Computed values

Ni8OSe15 (space group P1, No. 1) was studied in DFT-r2SCAN, where its elastic shear modulus equals 40 GPa and its modulus of elasticity in tension equals 101 GPa. Within r2SCAN+rVV10, PdTe3 (space group P-3m1) is found to have a magnetic moment per atom of 0.0 μB per atom. Ni5O8Rh2 (space group P-1, No. 2) was studied in r2SCAN+U, where its computed E_gap equals 1.4 eV. Within DFT-r2SCAN, LaN5Ti3V (space group Pmmn, No. 59) is found to have a heat of formation of -1.7 eV/atom.